{"compound": "β-Si3N4(0001) surface terminated with 6.0 F and 6.0 NH per nm²", "system": "ligand transfer F* + SiCl(CH3)3 → Cl* + SiF(CH3)3, which hands Cl to a top Si atom (originally bonded to 3 N and 1 F), 1.50 nm² surface cell", "method": "r2SCAN+rVV10", "r(Cl-Si) at the TS, bond formed [angstrom]": 2.34, "r(Si-F) at the TS, bond formed [angstrom]": 1.77, "silicon-chlorine distance in the transition-state geometry, for the bond that breaks [angstrom]": 2.72, "fluorine-silicon distance in the transition-state geometry, for the bond that breaks [angstrom]": 2.01, "lower bound on ν‡, the imaginary frequency at the saddle point [1/cm]": 98}